Simulation summary

PBE+D3(BJ) run on AsBi4Sb3Se6Te6 in Pm, No. 6 finished: mean interatomic distance between antimony and its 6 nearest neighbouring atoms = 2.990 Å, mean interatomic distance between arsenic and its 6 nearest neighbouring atoms = 2.885 Å
r2SCAN run on Bi3Ge4SbTe10 in Pm, No. 6 (remark: doubtful: the k-mesh, or the interpolation on it, may be too coarse) finished: mean interatomic distance between antimony and its 6 nearest neighbouring atoms = 3.101 Å, mean interatomic distance between bismuth and its 6 nearest neighbouring atoms = 3.160 Å